Within PET-OMat, on slabs that it relaxed and DFT didn't, hexagonal strontium zinc oxysulfide (P63mc, No. 186) is found to have an average surface energy of the equilibrium crystal shape from slabs relaxed only with a machine-learning potential of 0.59 J/m2, a Wulff area fraction of the predominant crystal form, from slabs optimized solely with a machine-learned interatomic potential of 58 %, a flatness of the Wulff polyhedron from surface slabs optimised solely by an ML potential of 1, an equilibrium crystal shape (ECS) elongation from MLIP-only slab relaxations of 2.46 and a sphericity of the equilibrium crystal shape (MLIP-only slab relaxation) of 0.85.

Within r²SCAN, orthorhombic CsCaZrF7 (Cmcm, No. 63) is found to have a cell volume per atom of 16.9 Å^3/atom.

Within HSE, triclinic Na2Al2Si3O10 (P-1, No. 2) is found to have a theoretical band gap of 6.79 eV.

Within r²SCAN, tetragonal SrNi2Si2 (I4/mmm, No. 139) is found to have a cell volume per atom of 16.7 Å^3/atom.

Within GGA-PBEsol, orthorhombic NbRhSb (Pnma, No. 62) is found to have an E_f of -0.36 eV per atom.

Within HSE, tetragonal Ca4Bi2Te (I-42d, No. 122) is found to have a theoretical band gap of 1.71 eV.

Within r²SCAN, orthorhombic KSrYF6 (Imm2, No. 44) is found to have a cell volume per atom of 15.5 Å^3/atom.

Within BEEF-vdW, monoclinic Li7Mg4Rh11Ga22 (C2/m, No. 12) is found to have a ρ_calc of 7.14 g/cc and a DOS at the Fermi level of 0.38 per eV per atom.

Within r²SCAN, tetragonal La2ON (I41/amd, No. 141) is found to have a cell volume per atom of 17.8 Å^3/atom.

an orthorhombic NbPSe(011) slab (Immm, No. 71) was studied in GGA-PBE, where its work function equals 5.17 eV.

Within r²SCAN, CaBe2Ge2-type BaPt2As2 is found to have a total magnetic moment per atom of 0.00 Bohr magnetons per atom.

L12 Pt3In was studied in r²SCAN, where its ρ_calc equals 17.97 g/cc, its energy above the convex hull of competing phases equals -38 meV/atom, its crystal binding energy relative to isolated atoms equals 5.29 eV per atom and its DOS at the Fermi level equals 0.78 per eV per atom. Measurements on it find a density of 18.33 g/cm³ (yixunite).

Within HSE, triclinic Hf2Br6Cl (P-1, No. 2) is found to have a theoretical min. direct gap of 1.12 eV.

Cd2GeS4 (I-4) was studied in r²SCAN, where its E_f equals -0.63 eV per atom.

Within PBEsol interface lineup with HSE06 bulk band edges including spin-orbit coupling, the Sc3Si5/Si junction with Ca-first stacking and 2/3 of plane 2 occupied by Ga at a doping level of 3 × 10²⁰/cm³ is found to have an n-type SBH of 0.741 eV.

tetragonal BaLa3PbBi (P4/nmm, No. 129) was studied in GGA-PBE, where its cell volume per atom equals 37.8 Å^3/atom.

Within r2SCAN, InAs with 47% GaAs, doped with 10^17.3 cm⁻³ Zn, grown at 500 °C with anion share 0.2 (remark: an upper limit) is found to have a log10(compensating charge concentration [cm^-3]) of 12.

Within r2SCAN+rVV10, a trigonal BaSn2N2(0001) slab (P-3m1, No. 164) is found to have an IP of 5.31 eV.

Within r²SCAN, hexagonal Li2PtSi3 (P-6m2, No. 187) is found to have a total magnetic moment per atom of 0.00 Bohr magnetons per atom.

Within r²SCAN, ZrCu5Al7H (Cm) is found to have a ρ_calc of 5.34 g/cc, a crystal binding energy relative to isolated atoms of 4.04 eV per atom and a DOS at the Fermi level of 0.262 per eV per atom.

orthorhombic Ir2Si (Pnma, No. 62) was studied in r²SCAN, where its theoretical band gap equals 0.00 eV.

orthorhombic perovskite sodium magnesium hydride was studied in r²SCAN, where its total magnetic moment per atom equals 0.00 Bohr magnetons per atom.

hexagonal Ti2AlN (P63/mmc, No. 194) was studied in r²SCAN, where its ρ_calc equals 4.35 g/cc, its crystal binding energy relative to isolated atoms equals 5.73 eV per atom and its DOS at the Fermi level equals 0.458 per eV per atom. Experimentally, it has a density of 4.29 g/cm³ (hexagonal H phase, calculated from lattice parameters).

cubic PdGa2 (Fm-3m, No. 225) was studied in r²SCAN, where its cell volume per atom equals 17.3 Å^3/atom.

Within r2SCAN+rVV10, orthorhombic BaNi2GeSi (Amm2, No. 38) is found to have a cell volume per atom of 19.8 Å^3/atom.

GaAs (dopant: Zn, doping density: 10^18/cm³, growth: 650 °C at anion share 0.5) was studied in r2SCAN (remark: an upper limit), where its log10(compensating charge concentration [cm^-3]) equals 12.

Within r²SCAN, Ra2Sc2O5 (P4/mmm) is found to have an E_f of -3.30 eV per atom.

Within r2SCAN+rVV10, a hexagonal CsSrCu4Si2(0001) slab (P63/mmc, No. 194) (alternative termination) is found to have a surface formation energy of 0.74 J/m2.

Within r2SCAN with independent particles and HSE06's gap, at 589 nm, rhombohedral lithium zinc vanadate (R3, No. 146) (gap: HSE06, wavelength: 589, thickness: 500) is found to have a sub-direct-gap refractive index n(589 nm) of 1.94 and a double refraction at 589 nm (if that is longer than the direct-gap wavelength) of 0.014.

Within r2SCAN+rVV10, tetragonal lithium calcium orthophosphate (I-4, No. 82) is found to have a ρ_calc of 3.00 g/cc and a crystal binding energy relative to isolated atoms of 5.61 eV per atom.

B2 PdBe (Pm-3m, No. 221) was studied in GGA-PBE, where its total magnetic moment per atom equals 0.00 Bohr magnetons per atom.

Within evGW0 from PBE, trigonal barium metaantimonate (P-31m, No. 162) is found to have a minimum direct band gap (evGW0) of 5.85 eV.